tetragonal Pb5Cl2Br8 (P4/n, tetragonal) | PET-MAD-S 1.6 (machine-learned potential) (remark: without LO-TO splitting) | ω_max(Γ): 191 cm^-1
Al3InN4 (Pm-3m) | DFT-PBE | enthalpy of formation: -0.74 eV atom⁻¹